Computed values

Within r2SCAN, Si at an interstitial site in wurtzite beryllium monoxide is found to have a nearest-neighbour Si–O distance, charge state +4 of 1.74 Å, a nearest-neighbour Si–O distance, charge state +2 of 1.69 Å, a nearest-neighbour Si–O distance, charge state 0 of 1.61 Å, a nearest-neighbour Si–O distance, charge state -1 of 1.66 Å, a nearest-neighbour Si–O distance, charge state -2 of 1.68 Å and a nearest-neighbour Si–Be distance, charge state -4 of 1.96 Å.
Within r2SCAN, a substitutional Si impurity at the O site in HfZrO4 (hafnium zirconate) (#2) (ordered alloy, Wyckoff position 2i with 1 Hf, 2 Zr and 1 O neighbors at an average distance of 2.20 Å) is found to have a nearest-neighbour Si–O distance, charge state 0 of 1.77 Å, an off-center displacement of Si (charge state 0) of 1.28 Å, a nearest-neighbour Si–Zr distance, charge state -2 of 2.40 Å and an off-center displacement of Si (charge state -2) of 1.05 Å.
Si at an interstitial site in HfO2 (hafnium(IV) oxide) (#137) was studied in HSE06 (remark: this charge state isn't settled), where its nearest-neighbour Si–O distance, charge state +4 equals 1.73 Å and its nearest-neighbour Si–O distance, charge state -2 equals 1.80 Å.
Within DD-RSH-CAM, a substitutional Si impurity at the Zr site in m-zirconium(IV) oxide (remark: this charge state isn't settled) is found to have a nearest-neighbour Si–O distance, charge state +4 of 1.67 Å, an off-center displacement of Si (charge state +4) of 0.59 Å, a nearest-neighbour Si–O distance, charge state +3 of 1.68 Å, an off-center displacement of Si (charge state +3) of 0.53 Å, a nearest-neighbour Si–O distance, charge state +2 of 1.63 Å and an off-center displacement of Si (charge state +2) of 0.20 Å.
Within r2SCAN, Si on Li's site in ferroelectric LiTaO3 (R3c) (remark: this charge state isn't settled) is found to have a nearest-neighbour Si–O distance, charge state +2 of 1.78 Å and an off-center displacement of Si (charge state +2) of 0.28 Å.
A substitutional Si impurity at the Ge site in rutile germanium(IV) oxide was studied in r2SCAN, where its nearest-neighbour Si–O distance, charge state +1 equals 1.76 Å and its off-center displacement of Si (charge state +1) equals 0.10 Å.
Within HSE06, Si on Ce's site in ceria (CeO2) (Fm-3m) is found to have a nearest-neighbour Si–O distance, charge state +4 of 1.64 Å, an off-center displacement of Si (charge state +4) of 0.52 Å, a nearest-neighbour Si–O distance, charge state +3 of 1.66 Å, an off-center displacement of Si (charge state +3) of 0.86 Å, a nearest-neighbour Si–O distance, charge state 0 of 1.64 Å and an off-center displacement of Si (charge state 0) of 0.98 Å.
Within DD-RSH-CAM, Si at an interstitial site in beta-gallium sesquioxide is found to have a nearest-neighbour Si–O distance, charge state +4 of 1.62 Å, a nearest-neighbour Si–O distance, charge state +2 of 1.68 Å and a nearest-neighbour Si–O distance, charge state 0 of 1.69 Å.